DFT (r2SCAN) predicts that an O atom (bonded to 2 In, 1 Ga and 1 Zn at 1.83 to 2.59 Å) in amorphous InGaZnO4 with a low mass density of 5.53 g cm⁻³ (sample 7, generated by quenching, no defect introduced) (remark: such values missed their lab check; a learned potential made the glass; the sign means little, as η is near 1) has an oxygen-17 quadrupolar coupling C_Q of -4.02 MHz and an EFG asymmetry parameter η of 0.93.